DFT results

| compound | space group | method | remark | result |
|---|---|---|---|---|
| Sn2Si3 | Cm | GFN1-xTB (tight binding) | without LO-TO splitting | highest Γ-point phonon frequency 491 cm^-1 |
| HfZrGe$_2$O$_8$ | P$\bar{4}$m2 | SevenNet-l3i5 (machine-learned potential) | - | lowest q = 0 optical phonon frequency ν$_{opt}$ (minus sign if imaginary) -90.04 cm^-1 |